Calculated properties

[transition-state theory on r2SCAN+rVV10 (no better than guessing on published processes)] clean (110) surface of molybdenum in comparison with amorphous Ta₂O₅ bearing 4.7 OH per square nanometer, initial uptake of MoO2Cl2 after the inhibitor 3-hexyne (100 Pa; a full layer wherever it stays), under 10 Pa of precursor (remark: this method missed its lab check on sticking probabilities; first steps on ideal surfaces, not a film's selectivity; one patch of a glass that a learned potential made; the slab has a lower form; this approach missed its lab check on selectivity; uptake on Mo(110) is rough; uptake on Ta2O5 may be too high): log10 uptake rate on Mo(110) minus log10 uptake rate on Ta₂O₅ at 250 °C = -3.2, log10 uptake rate on Mo(110) minus log10 uptake rate on Ta₂O₅ at 400 °C = -3.5, log10 uptake rate on Mo(110) minus log10 uptake rate on Ta₂O₅ at 550 °C = -3.7